DFT results

| Compound | System | Theory | Remark | Stable charge state at the VBM of amorphous In$_3$GaZn$_2$O$_8$ [e] | Stable charge state at the CBM of amorphous In$_3$GaZn$_2$O$_8$ [e] |
|---|---|---|---|---|---|
| gallium substituting for hafnium near the interface of amorphous HfO$_2$ on amorphous In$_3$GaZn$_2$O$_8$ | 5.8 Å into the amorphous HfO2 from interface 1, at a site bonded to 6 O | HISS | one site in one model; shallow levels aren't counted | 1 | -1 |